First-principles data

When a Mg_{B}-Va_{N} pair in cubic BN (charge 0, atom: B with 3 N at 1.50 to 1.53 Å, 1.7 Å from the defect) is calculated with PBEsol ΔSCF on r2SCAN geometries (remark: such values missed their lab check, which had only other elements), the B 1s XPS chemical shift relative to the defect-free host is -0.39 eV.